compound	case	functional	remark	vertical level above valence band of In0.5Ga0.5As (charge -2 to -3) [eV]	relaxation energy after the vertical transition (charge -2 to -3) [eV]	vertical level above valence band of In0.5Ga0.5As (charge -3 to -2) [eV]	relaxation energy after the vertical transition (charge -3 to -2) [eV]	mass-weighted displacement ΔQ between the charge states (-2/-3) [amu^½ Å]
As-vacancy defect near the Al2O3–In0.5Ga0.5As(001) (cation-terminated) interface	7.9 Å into the In0.5Ga0.5As from interface 2, the lower cation-terminated (001) face of In0.5Ga0.5As against Al2O3, at a site bonded to 2 Ga + 2 In	HSE06	one site in one model; one charge is only metastable; the defect moves or rebonds away from this site; includes a wider rearrangement of the stack; not converged with the cell's size; this method missed its lab check	1.19	0.21	0.78	0.21	5.0